Computed values

With rev-vdW-DF2, we obtain for an ordered monolayer of the amine C4H11N (R-NH2 → RNH2*, R = butyl) on bare Ir(111) surface (molecular coverage 5.24 nm⁻², 1 per periodic cell) (remark: not checked against measurements) a work function of the uncoated surface of 5.79 eV. Calculations on Y on the Al site complexed with La on the Al site (Y$_{Al}$–La$_{Al}$) in alpha-aluminum oxide (charge +1, spin 1/2, about C1 symmetry, nucleus: La with 10 O at 2.15 to 3.01 Å, part of the defect, 4.1 Å from the atom with the most spin) with DD-PBE0 on HSE06 geometries (remark: the isotropic part lacks core polarization) yield an isotropic ¹³⁹La hyperfine coupling a of 65.2 MHz and an axial ¹³⁹La hyperfine coupling b (A∥ = a + 2b) of 50.3 MHz. Calculations on the reaction SiH3SiH2* → SiH3* + SiH2* on Ni/Si-terminated NiSi(010) (axes b < a < c) with harmonic transition-state theory on rev-vdW-DF2 (remark: this method missed its lab check on barriers; further bonds break past the saddle) yield a log10 of the forward rate constant in s⁻¹ (200 °C) of 9.7, a log10 of the forward rate constant in s⁻¹ (300 °C) of 10.2 and a log10 of the forward rate constant in s⁻¹ (400 °C) of 10.6. Calculations on an unsupported nanowire of diameter 0.61 nm with its axis along [10-10], made of Ni$_{2}$Al$_{3}$ in P-3m1, trigonal (15 atoms per unit cell, composition Al$_{9}$Ni$_{6}$) with r2SCAN meta-GGA yield a mean change in bond length on relaxing from the ideal cut of -2.1 % and a largest distance between nuclei across the wire of 4.9 Å. With r2SCAN meta-GGA, we obtain for an O vacancy complexed with Ta on the Hf site (V$_{O}$–Ta$_{Hf}$) in ordered Hf$_{0.5}$Zr$_{0.5}$O$_{2}$ in Pc, monoclinic (polar orthorhombic phase, alternating Hf/Zr (001) layers, charge state +1, O site coordinated by 2 Hf (2.13–2.25 Å) and 2 Zr (2.13–2.26 Å)) a Bader charge of O (one atom 2.9 Å from the defect's centre) of -1.30 e, a Bader charge of O (one atom 3.0 Å from the defect's centre) of -1.32 e, a Bader charge of O (one atom 3.1 Å from the defect's centre) of -1.32 e, a Bader charge of O (mean over 2 atoms 3.2 Å from the defect's centre) of -1.35 e, a Bader charge of O (one atom 3.5 Å from the defect's centre) of -1.34 e and a Bader charge of O (one atom 4.3 Å from the defect's centre) of -1.31 e. With r2SCAN meta-GGA, we obtain for AlSb (F-43m) with Si on 1.56% of the Sb sites (2.7×10²⁰ cm⁻³) (periodic array of neutral dopants, at the undoped r2SCAN+rVV10 lattice, no spin-orbit coupling) (remark: the same calculation in HSE06 missed its lab check) an optical effective mass (undoped host with as many holes in rigid bands) of 0.400 m_e and a unscreened plasma energy (undoped host with as many holes in rigid bands) of 0.960 eV. Calculations on Ir on Ge's site in diamond-cubic Ge in Fd-3m (charge -1, no free-carrier scattering) with r²SCAN + T-matrix and Boltzmann transport (remark: this method missed its lab check on dopants that give free carriers; rough, as its electronic state depends on the k-points) yield a threshold defect concentration (lowering the lattice thermal conductivity at 300 K by 10%) of 1.1e+18 cm⁻³ and a threshold defect concentration (lowering the lattice thermal conductivity at 300 K by 50%) of 3.4e+19 cm⁻³. With r²SCAN+rVV10, we obtain for the reaction N-H* + N-Ta(NH2)4* → (N)2Ta(NH2)3* + NH3 (condensation; following N-H* + TaCl5 → N-TaCl4* + HCl and then N-TaCl4* + NH3 → N-TaCl3(NH2)* + HCl and then N-TaCl3(NH2)* + NH3 → N-TaCl2(NH2)2* + HCl and then N-TaCl2(NH2)2* + NH3 → N-TaCl(NH2)3* + HCl and then N-TaCl(NH2)3* + NH3 → N-Ta(NH2)4* + HCl; the grafted Ta is bonded to one N of the surface) on NH$_{2}$/H-terminated AlN(10-10), with one NH$_{2}$ per surface Al and one H per surface N (0.93 nm² slab cell) (remark: not checked against measurements; a surface group had already gained or lost an atom, unlike in the equation; the initial surface has a lower form; the starting fragment isn't quite the equation's) a reaction energy (to the separated products) of 1.05 eV, a reaction energy (to the separated products, at the best site found) of 0.16 eV and a reaction energy (to the adsorbed products, before desorption) of 0.00 eV. With HSE06 on r²SCAN geometries, we obtain for a Zn atom (bonded to 5 O; 2.85 Å from the defect) at interstitial H (charge -1; as a hydroxyl; nearest metals Zn at 2.5 Å, Zn at 2.8 Å, In at 2.8 Å, In at 2.8 Å and Zn at 2.8 Å) in amorphous oxide with a metal composition of In:Ga:Zn = 5:1:3 (remark: such values missed their lab check; a learned potential made the glass; it may ionize in a larger cell; metals trap two of the electrons, and in HSE06 such forms are almost never as stable as charge +1; includes a lasting rearrangement of the glass) a quadrupole coupling C_Q of ⁶⁷Zn of 17.6 MHz. Calculations on Sc on the Zr site complexed with Cl on the O site (Sc$_{Zr}$–Cl$_{O}$) in monoclinic zirconium dioxide in P2$_{1}$/c, monoclinic (O site (3 × Zr, 2.05–2.16 Å), q = +2) with r2SCAN meta-GGA (remark: such values missed their lab check, which had only other elements) yield an initial-state Zr 3d binding-energy shift from the perfect crystal (one atom 2.9 Å from the defect's centre) of 0.47 eV, an initial-state Zr 3d binding-energy shift from the perfect crystal (one atom 3.1 Å from the defect's centre) of 0.53 eV and an initial-state Zr 3d binding-energy shift from the perfect crystal (one atom 3.8 Å from the defect's centre) of 0.55 eV. With PBEsol on r²SCAN geometries, we obtain for Y impurity in Ta$_{4}$N$_{5}$ in I4/m, tetragonal (Δμ$_{i}$ ≤ 0 and vacancy E$_{f}$ ≥ 0 as the only bounds on the rich limits, no limits from other compounds) (remark: not checked against measurements; this route is in doubt) an equilibrium activation energy of diffusion as an interstitial, from its most stable site (Ta-rich) of 5.46 eV and an equilibrium activation energy of diffusion as an interstitial, from its most stable site (N-rich) of 8.06 eV. With PBEsol with a finer k-mesh on r²SCAN+rVV10 geometries, we obtain for a parallel-plate capacitor of wurtzite-type AlN(0001) with both Ag(001) plates grounded (thickness = 8 cation planes, misfit strain applied to the fcc Ag electrodes, abrupt interfaces and a single domain assumed) (remark: the same calculation in r2SCAN+rVV10 missed its lab check; the electrode is strained by up to 7.0%; an electrode reconstructed; includes any change in the interface's bonding) a change in the electron barrier on polarization switching (pointing away from the electrode minus toward it) of 1.40 eV.